Calculated properties

According to scalar-relativistic r2SCAN, an isolated neutral Sr–Au atom pair (Φ = V/VC, with VC the bare-nucleus Coulomb repulsion, lowest electronic state found) (remark: not checked against measurements) has a screening function (0.8 Å apart) of 0.0123, a screening function (0.9 Å apart) of 0.00840, a screening function (1 Å apart) of 0.00578, a screening function (1.1 Å apart) of 0.00400, a screening function (1.2 Å apart) of 0.00279 and a screening function (1.3 Å apart) of 0.00195.

According to r2SCAN-D4//ωB97X-D3(BJ), the gas-phase ion-pair formation e⁻ + GaMe(vinyl) → Ga(vinyl)⁺ + CH3⁻ + e⁻ (remark: not checked against measurements) has a thermochemical threshold energy at 0 K of 9.29 eV.

According to r²SCAN, an In atom (with a share of the trapped electrons; neighbours O at 2.15, 2.17, 2.24 and 2.28 Å; nearest metal In at 3.05 Å; 2.03 Å from the defect) at an O vacancy (charge 0; the missing O was bonded to 4 In; nearest metals In at 2.0 Å, In at 2.0 Å, In at 2.5 Å, In at 3.0 Å and Zn at 3.4 Å) in a-InGaZnO (In:Ga:Zn = 10:1:1) (remark: such values missed their lab check, which had only other elements; a learned potential made the glass; it may ionize in a larger cell) has a quadrupole coupling C_Q of ¹¹⁵In of -148 MHz and a field-gradient asymmetry η of 0.56.

According to harmonic transition-state theory on RPBE//rev-vdW-DF2, the bond-breaking step that turns adsorbed AlH2(CH3) into adsorbed AlH(CH3) plus hydrogen adatom on Al/Ni-terminated NiAl(110) has a log10 of the backward rate constant in s⁻¹ (300 °C, per site at unit coverages) of 10.1 and a log10 of the reaction probability per collision from the gas (300 °C) of 0.0.

According to rev-vdW-DF2, AP-stacked bilayer ZrSe2 along the sliding path from AbC AcB to AbC BaC (P⊥ = 4 GPa, sites bottom → top, anions uppercase) (remark: not checked against measurements; sensitive to the choice of valence shells) has a sliding barrier of 36.73 meV per unit cell, a sliding barrier per area of 2.987 meV/Å² and a peak interlayer shear stress of 687 MPa.

At the LAK + Boltzmann transport with a constant mean free path level, Nb5N6 [P6_3/mcm] (geometry optimized at the r²SCAN level) (remark: not checked against measurements) shows a transverse orbital magnetoresistance Δρ/ρ (averaged over three axes, with field times mean free path at 100 T nm) of 2.2 %, a transverse orbital magnetoresistance Δρ/ρ (averaged over three axes, with field times mean free path at 1000 T nm) of 42 %, a longitudinal orbital magnetoresistance Δρ/ρ (averaged over three axes, with field times mean free path at 100 T nm) of 0.90 % and a longitudinal orbital magnetoresistance Δρ/ρ (averaged over three axes, with field times mean free path at 1000 T nm) of 16 %.

At the B2GP-PLYP-D3(BJ)//ωB97X-D3(BJ) level, the gas-phase ion-pair formation e⁻ + CuCp(py) → Cu(py)⁺ + Cp⁻ + e⁻ (py: pyridine) (remark: not checked against measurements) shows a thermochemical threshold energy at 0 K of 6.98 eV.

At the GGA-PBEsol level, polar orthorhombic (space group No. 29) ZrO2 co-substituted with Al (12.5% of cation sites) and Ge (6.25% of cation sites) plus compensating O-site vacancies (3.12% of O sites) (zero stress, one Zr26Al4Ge2O62 special quasirandom structure (SQS)) (remark: not checked against measurements; the cell is held, and may deform if free) shows a mean optical permittivity of 5.14.

At the RPBE + Boltzmann transport level, MgCu2-type Al2Ca (remark: the same calculation in r2SCAN missed its lab check) shows a phonon-limited resistivity at 295 K of 10.7 μΩ cm, a phonon-limited resistivity at 373 K of 14.0 μΩ cm and a phonon-limited resistivity at 673 K of 26.7 μΩ cm.

According to RPBE//r2SCAN+rVV10, the reaction SiHCl(g) → SiHCl* (addition to dangling bonds; the Si atom bridges the two sites) at two neighbouring atoms of a step's edge (bare Si and bare Si) on otherwise H-passivated 4H-SiC(000-1) surface with bilayer-high steps (lateral cell area of 2.62 nm²) (remark: not checked against measurements; a structure isn't fully relaxed; its electronic state is in doubt; one of the step's bonds has already formed) has an adsorption energy before reaction (negative if bound) of -2.42 eV.

According to transition-state theory on optB88-vdW//r2SCAN+rVV10, the reaction Mo(CO)6 → Mo(CO)5* + CO* at a full inhibitor layer of 2,2,6,6-tetramethyl-3,5-heptanedione (enol) (bound by Hthd → C11H19O2* + ½ H2; 1.3 per nm²) on bare Mo(110) (1.54 nm² cell, gas at 10 Pa) (remark: not checked against measurements; from a constrained structure, not a true saddle; the rate leaves out the wait in a deeper state, so may be far too fast; the top may be a constrained point on the way into the layer; with estimated vibrations) has a Arrhenius activation energy of the reaction from the adsorbed state (250 °C) of 0.20 eV, a log10 of the rate constant of the reaction from the adsorbed state in s⁻¹ (250 °C) of 11.6, a log10 of the reverse rate constant in s⁻¹ (250 °C) of -19.8 and a log10 of the reaction probability per collision (250 °C) of -1.6.

According to LAK with a full core hole on r2SCAN geometries, an O atom (neighbours Zn at 2.00 Å (which has 4 O), Zn at 2.02 Å (4 O), Zn at 2.09 Å (4 O), In at 2.20 Å (6 O); 3.44 Å from the defect) at an O vacancy (charge 0; the missing O was bonded to 1 In and 3 Zn; nearest metals In at 1.7 Å, Zn at 1.7 Å, Zn at 1.7 Å, Zn at 2.6 Å and Zn at 3.3 Å) in amorphous In-Zn oxide (In:Zn = 1:1) (1 eV broadening, energy scale calibrated to ZnO's measured peak) (remark: such values missed their lab check; a learned potential made the glass) has an onset of the O K-edge absorption (where the cross-section reaches 0.25 Mb) of 531.49 eV, a centroid of the O K-edge absorption (over 528 to 548 eV) of 538.20 eV, a peak energy of the O K-edge absorption (1st of 3 peaks) of 532.9 eV, a peak energy of the O K-edge absorption (2nd of 3 peaks) of 535.1 eV and a peak energy of the O K-edge absorption (3rd of 3 peaks) of 538.1 eV.